Computed values

Q: What does LDA give for monoclinic Al1 As2 B1 (C2/m)?
A: The DOS within ~0.2 eV of E_F is 0.108 states/eV per atom.

Task: estimate the LDA result for hexagonal Si2 W1 (P6/mmm).
Answer: DOS within ~0.2 eV of E_F 0.428 states/eV per atom and mean magnitude of the group velocity on the Fermi surface 8.343 10⁵ m/s